crystal & system & theory & remark & result \\
\hline
amorphous Ga-Zn oxide (Ga:Zn = 2:1) & Zn atom (bonded to 5 O; to 4 O without the defect; 3.35 Å from the defect) at an O vacancy (charge +2; the missing O was bonded to 3 Ga; nearest metals Ga at 1.7 Å, Ga at 1.9 Å, Ga at 2.5 Å, Ga at 3.3 Å and Zn at 3.3 Å) & DFT-r2SCAN & such values missed their lab check; a learned potential made the glass; includes a lasting rearrangement of the glass & zinc-67 quadrupolar coupling C_Q -14.5 MHz; η (EFG) 0.64 \\
amorphous In-Zn oxide (In:Zn = 1:3) & Zn atom (bonded to 4 O at 1.92 to 2.00 Å) (the higher in coupling of 2 such), defect-free, quenched sample 7 & LAK on r²SCAN geometries & such values missed their lab check; a learned potential made the glass & zinc-67 quadrupolar coupling C_Q 17.2 MHz \\
amorphous InZnO_x (In/Zn = 1/5) & Zn atom (bonded to 4 O; 3.78 Å from the defect) at interstitial H (charge -1; as H on metal; nearest metals Zn at 1.7 Å, Zn at 1.8 Å, Zn at 2.2 Å, Zn at 2.7 Å and Zn at 2.7 Å) & DFT-r2SCAN & such values missed their lab check; a learned potential made the glass; usually not the lowest form at this charge & zinc-67 quadrupolar coupling C_Q 9.9 MHz; η (EFG) 0.78 \\
amorphous InZnO_x (In/Zn = 2/1) & Zn atom (bonded to 4 O; to 5 O without the defect; 3.30 Å from the defect) at interstitial H (charge -1; as H on metal; nearest metals In at 1.9 Å, In at 2.0 Å, In at 2.2 Å, In at 3.0 Å and Zn at 3.3 Å) & HSE06 on r²SCAN geometries & such values missed their lab check; a learned potential made the glass; usually not the lowest form at this charge; includes a lasting rearrangement of the glass & zinc-67 quadrupolar coupling C_Q 18.4 MHz \\
amorphous In-Ga-Zn oxide (In:Ga:Zn = 2:1:3) & Zn atom (bonded to 4 O; 3.29 Å from the defect) at interstitial H (charge -1; as a hydroxyl; nearest metals Zn at 2.4 Å, Ga at 2.5 Å, Ga at 2.5 Å, Ga at 2.6 Å and Zn at 3.3 Å) & HSE06 on r²SCAN geometries & such values missed their lab check; a learned potential made the glass; metals trap two of the electrons, and in HSE06 such forms are almost never as stable as charge +1; includes a lasting rearrangement of the glass & zinc-67 quadrupolar coupling C_Q 21.9 MHz \\
amorphous GaZnO_x (Ga/Zn = 1/1) & Zn atom (bonded to 4 O; 3.53 Å from the defect) at interstitial H (charge +1; as a hydroxyl; nearest metals Ga at 2.4 Å, Ga at 2.4 Å, Zn at 2.5 Å, Zn at 2.6 Å and Zn at 2.9 Å) & LAK on r²SCAN geometries & such values missed their lab check; a learned potential made the glass & zinc-67 quadrupolar coupling C_Q -19.5 MHz \\
amorphous InZnO_x (In/Zn = 1/2) & Zn atom (bonded to 5 O; to 6 O without the defect; 3.41 Å from the defect) at interstitial H (charge -1; as a hydroxyl; nearest metals Zn at 2.2 Å, Zn at 2.4 Å, Zn at 2.5 Å, Zn at 2.5 Å and Zn at 2.6 Å) & LAK on r²SCAN geometries & such values missed their lab check; a learned potential made the glass; it may ionize in a larger cell; metals trap two of the electrons, and in HSE06 such forms are almost never as stable as charge +1; includes a lasting rearrangement of the glass & zinc-67 quadrupolar coupling C_Q 18.7 MHz \\
amorphous GaZnO_x (Ga/Zn = 1/5) & Zn atom (bonded to 4 O; 2.57 Å from the defect) at interstitial H (charge +1; as a hydroxyl; nearest metals Zn at 2.3 Å, Zn at 2.5 Å, Zn at 2.5 Å, Zn at 2.6 Å and Zn at 2.7 Å) & DFT-r2SCAN & such values missed their lab check; a learned potential made the glass & zinc-67 quadrupolar coupling C_Q -19.5 MHz; η (EFG) 0.81 \\
amorphous In-Ga-Zn oxide (In:Ga:Zn = 3:1:1) & Zn atom (bonded to 4 O; 3.73 Å from the defect) at an O vacancy with one H 3.9 Å away (charge -1; as H on metal; the missing O was bonded to 2 In and 1 Zn; the metals nearest to the vacant site are Ga at 1.1 Å, Zn at 1.8 Å, Zn at 2.0 Å, In at 3.3 Å and Zn at 3.4 Å) & LAK on r²SCAN geometries & such values missed their lab check; a learned potential made the glass; it may ionize in a larger cell; metals trap two of the electrons, and in HSE06 such forms are almost never as stable as charge +1 & zinc-67 quadrupolar coupling C_Q -17.6 MHz \\
amorphous In-Ga-Zn oxide (In:Ga:Zn = 1:3:6) & Zn atom (bonded to 4 O; 3.47 Å from the defect) (the lower in coupling of 2 such) at an O vacancy holding one H (charge -1; as H on metal; the missing O was bonded to 1 Ga and 3 Zn; nearest metals Zn at 1.5 Å, Ga at 1.7 Å, Zn at 2.0 Å, Zn at 2.3 Å and Ga at 3.5 Å) & HSE06 on r²SCAN geometries & such values missed their lab check; a learned potential made the glass; metals trap two of the electrons, and in HSE06 such forms are almost never as stable as charge +1 & zinc-67 quadrupolar coupling C_Q 16.3 MHz \\
amorphous GaZnO_x (Ga/Zn = 1/2) & Zn atom (bonded to 4 O; 3.32 Å from the defect) at an O vacancy (charge +2; the missing O was bonded to 1 Ga and 3 Zn; nearest metals Ga at 2.1 Å, Zn at 2.4 Å, Zn at 2.4 Å, Zn at 2.6 Å and Zn at 3.3 Å) & DFT-r2SCAN & such values missed their lab check; a learned potential made the glass; includes a lasting rearrangement of the glass & zinc-67 quadrupolar coupling C_Q -22.3 MHz; η (EFG) 0.38 \\
amorphous InGaZnO4 of low density (5.24 g/cm³) & Zn atom (bonded to 4 O; 2.46 Å from the defect) at an O vacancy with one H 4.2 Å away (charge -1; as H on metal; the missing O was bonded to 2 In and 1 Zn; the metals nearest to the vacant site are In at 1.6 Å, In at 1.8 Å, Zn at 2.2 Å, Zn at 2.6 Å and In at 3.4 Å) & HSE06 on r²SCAN geometries & such values missed their lab check; a learned potential made the glass; metals trap two of the electrons, and in HSE06 such forms are almost never as stable as charge +1 & zinc-67 quadrupolar coupling C_Q 20.7 MHz \\
amorphous In-Ga-Zn oxide (In:Ga:Zn = 1:2:1) & Zn atom (bonded to 5 O; to 4 O without the defect; 3.23 Å from the defect) at an O vacancy (charge 0; the missing O was bonded to 1 In, 1 Ga and 1 Zn; nearest metals In at 1.3 Å, Ga at 1.7 Å, Zn at 3.2 Å, In at 3.4 Å and Zn at 3.5 Å) & DFT-r2SCAN & such values missed their lab check; a learned potential made the glass; includes a lasting rearrangement of the glass & zinc-67 quadrupolar coupling C_Q 25.4 MHz; η (EFG) 0.55 \\
In-Ga-Zn oxide (amorphous, 1:1:4 metal atomic ratio) & Zn atom (bonded to 5 O at 2.01 to 2.15 Å), melt-quench model no. 5, without defects & r²SCAN with semicore states & such values missed their lab check; a learned potential made the glass & zinc-67 quadrupolar coupling C_Q 19.0 MHz \\
amorphous In-Zn oxide (In:Zn = 1:1) & Zn atom (bonded to 4 O; 3.47 Å from the defect) at an O vacancy with one H 4.2 Å away (charge +1; as H on metal; the missing O was bonded to 3 In and 1 Zn; the metals nearest to the vacant site are In at 2.0 Å, In at 2.3 Å, In at 2.5 Å, Zn at 2.6 Å and Zn at 2.6 Å) & LAK on r²SCAN geometries & such values missed their lab check; a learned potential made the glass & zinc-67 quadrupolar coupling C_Q 22.5 MHz \\
In-Ga-Zn oxide (amorphous, 4:1:1 metal atomic ratio) & Zn atom (bonded to 3 O; to 4 O without the defect; 1.69 Å from the defect) at an O vacancy (charge 0; the missing O was bonded to 2 In, 1 Ga and 1 Zn; nearest metals Zn at 1.7 Å, Ga at 1.7 Å, In at 2.4 Å, In at 2.4 Å and Ga at 3.3 Å) & DFT-r2SCAN & such values missed their lab check; a learned potential made the glass; the sign means little, as η is near 1 & zinc-67 quadrupolar coupling C_Q 20.4 MHz; η (EFG) 0.95 \\